binary-encounter-Bethe (BEB) theory on G0W0 levels//ωB97X-D3(BJ) gives gaseous Cr(CO)5(NCMe) (name: (acetonitrile)pentacarbonylchromium) (remark: not checked against measurements) a total electron ionization cross section at 50 eV of 23.8 Å², a total electron ionization cross section at 70 eV of 26.3 Å², a total electron ionization cross section at 100 eV of 26.6 Å², a total electron ionization cross section at 200 eV of 22.6 Å², a total electron ionization cross section at 500 eV of 14.0 Å² and a total electron ionization cross section at 1000 eV of 8.70 Å².

binary-encounter-Bethe (BEB) theory on G0W0 levels//ωB97X-D3(BJ) gives gaseous MgMe (name: methylmagnesium) (remark: not checked against measurements) a total electron ionization cross section at 50 eV of 7.41 Å², a total electron ionization cross section at 70 eV of 7.18 Å², a total electron ionization cross section at 100 eV of 6.51 Å², a total electron ionization cross section at 200 eV of 4.70 Å², a total electron ionization cross section at 500 eV of 2.58 Å² and a total electron ionization cross section at 1000 eV of 1.52 Å².

binary-encounter-Bethe (BEB) theory on G0W0 levels//ωB97X-D3(BJ) gives gaseous Mo(Me-amd)2 (name: bis(N,N'-dimethylacetamidinato)molybdenum) (remark: not checked against measurements) a total electron ionization cross section at 50 eV of 39.1 Å², a total electron ionization cross section at 70 eV of 40.8 Å², a total electron ionization cross section at 100 eV of 39.4 Å², a total electron ionization cross section at 200 eV of 31.0 Å², a total electron ionization cross section at 500 eV of 18.1 Å² and a total electron ionization cross section at 1000 eV of 11.0 Å².

binary-encounter-Bethe (BEB) theory on G0W0 levels//ωB97X-D3(BJ) predicts that gaseous Fe(iPr-amd)2 (name: bis(N,N'-diisopropylacetamidinato)iron) (remark: not checked against measurements) has a total electron ionization cross section at 50 eV of 56.4 Å², a total electron ionization cross section at 70 eV of 59.9 Å², a total electron ionization cross section at 100 eV of 58.5 Å², a total electron ionization cross section at 200 eV of 46.9 Å², a total electron ionization cross section at 500 eV of 27.9 Å² and a total electron ionization cross section at 1000 eV of 17.0 Å².